{"compound": "ScWMo4", "space_group": "C2/m", "system": "+2% uniaxial strain along [001]", "method": "SG4", "density of states within about 0.2 eV of the Fermi level [states/eV per atom]": 0.709}
{"compound": "C5H8O3", "space_group": "C2/c", "method": "DD-r2SCANH", "theoretical band gap [eV]": 11.04}
{"compound": "Mg3NbN3", "space_group": "Cmcm", "method": "r2SCAN meta-GGA", "lowest optical phonon at the zone centre (negative if imaginary) [cm⁻¹]": 21.79}
{"compound": "Si3Bi4", "space_group": "P-43m", "method": "DFT (PBEsol)", "energy of formation [eV/atom]": 0.31}